Calculated properties

r²SCAN+rVV10 predicts that a (110) slab of InAsO₄ (space group I4₁/amd, No. 141) (9.7 Å film) has an IP of 8.24 eV.